r²SCAN predicts that Ta$_3$Y$_2$Si$_4$ (P2$_1$/c) has a ħω_p of 2.53 eV, an rms band velocity at the Fermi level of 3.18 ×10⁵ m/s, a ρ$_0$ × λ of 26.3 ×10⁻¹⁶ Ω m², a ħω_p,min of 2.25 eV, a largest principal value of ω$_p$ of 2.73 eV and a resistivity × MFP along the best axis of 22.7 ×10⁻¹⁶ Ω m². r²SCAN predicts that Al$_2$Au$_6$Pd (C2/m) has a ħω_p of 6.08 eV, an rms band velocity at the Fermi level of 8.84 ×10⁵ m/s, a ρ$_0$ × λ of 12.5 ×10⁻¹⁶ Ω m², a ħω_p,min of 5.48 eV, a largest principal value of ω$_p$ of 6.40 eV and a resistivity × MFP along the best axis of 11.5 ×10⁻¹⁶ Ω m². r²SCAN gives Zr2SbP (P63/mmc) a ħω_p of 2.53 eV, an rms band velocity at the Fermi level of 4.50 ×10⁵ m/s, a ρ$_0$ × λ of 38.1 ×10⁻¹⁶ Ω m², a ħω_p,min of 2.35 eV, a largest principal value of ω$_p$ of 2.61 eV and a resistivity × MFP along the best axis of 35.1 ×10⁻¹⁶ Ω m². r²SCAN predicts that CoTaP (P2$_1$/m) has a ħω_p of 1.93 eV, an rms band velocity at the Fermi level of 1.72 ×10⁵ m/s, a ρ$_0$ × λ of 24.8 ×10⁻¹⁶ Ω m², a ħω_p,min of 1.79 eV, a largest principal value of ω$_p$ of 1.99 eV and a resistivity × MFP along the best axis of 23.2 ×10⁻¹⁶ Ω m². r²SCAN predicts that SnPtLa$_4$ (P2$_1$/m) has a ħω_p of 1.50 eV, an rms band velocity at the Fermi level of 1.78 ×10⁵ m/s, a ρ$_0$ × λ of 42.0 ×10⁻¹⁶ Ω m², a ħω_p,min of 1.32 eV, a largest principal value of ω$_p$ of 1.60 eV and a resistivity × MFP along the best axis of 37.1 ×10⁻¹⁶ Ω m². r²SCAN predicts that Zn$_2$RuLa$_4$ (C2/m) has a ħω_p of 2.88 eV, an rms band velocity at the Fermi level of 2.93 ×10⁵ m/s, a ρ$_0$ × λ of 18.5 ×10⁻¹⁶ Ω m², a ħω_p,min of 2.75 eV, a largest principal value of ω$_p$ of 2.95 eV and a resistivity × MFP along the best axis of 17.7 ×10⁻¹⁶ Ω m². r²SCAN gives Pa$_4$CrO$_{10}$ (P$\bar{1}$) a ħω_p of 0.91 eV, an rms band velocity at the Fermi level of 1.17 ×10⁵ m/s, a ρ$_0$ × λ of 73.5 ×10⁻¹⁶ Ω m², a ħω_p,min of 0.76 eV, a largest principal value of ω$_p$ of 1.02 eV and a resistivity × MFP along the best axis of 62.4 ×10⁻¹⁶ Ω m². r²SCAN gives Ca4PdPt (C2/c) a ħω_p of 2.00 eV, an rms band velocity at the Fermi level of 2.99 ×10⁵ m/s, a ρ$_0$ × λ of 41.6 ×10⁻¹⁶ Ω m², a ħω_p,min of 1.82 eV, a largest principal value of ω$_p$ of 2.28 eV and a resistivity × MFP along the best axis of 33.3 ×10⁻¹⁶ Ω m². r²SCAN gives NbHfCN (R3m) a ħω_p of 6.44 eV, an rms band velocity at the Fermi level of 7.43 ×10⁵ m/s, a ρ$_0$ × λ of 9.37 ×10⁻¹⁶ Ω m², a ħω_p,min of 4.89 eV, a largest principal value of ω$_p$ of 7.09 eV and a resistivity × MFP along the best axis of 7.90 ×10⁻¹⁶ Ω m². r2SCAN+rVV10 predicts that AgPdBa$_2$Sb$_2$ (P$\bar{6}$m2) has a ħω_p of 3.08 eV, an rms band velocity at the Fermi level of 6.65 ×10⁵ m/s, a ρ$_0$ × λ of 35.1 ×10⁻¹⁶ Ω m², a ħω_p,min of 0.22 eV, a largest principal value of ω$_p$ of 3.77 eV and a resistivity × MFP along the best axis of 23.4 ×10⁻¹⁶ Ω m². r²SCAN predicts that TiPd4Pt3 (Immm) has a ħω_p of 4.07 eV, an rms band velocity at the Fermi level of 3.63 ×10⁵ m/s, a ρ$_0$ × λ of 12.9 ×10⁻¹⁶ Ω m², a ħω_p,min of 3.06 eV, a largest principal value of ω$_p$ of 4.52 eV and a resistivity × MFP along the best axis of 10.5 ×10⁻¹⁶ Ω m². r²SCAN gives BaZn5 (Pnma) a ħω_p of 3.34 eV, an rms band velocity at the Fermi level of 4.52 ×10⁵ m/s, a ρ$_0$ × λ of 21.6 ×10⁻¹⁶ Ω m², a ħω_p,min of 3.08 eV, a largest principal value of ω$_p$ of 3.79 eV and a resistivity × MFP along the best axis of 16.8 ×10⁻¹⁶ Ω m².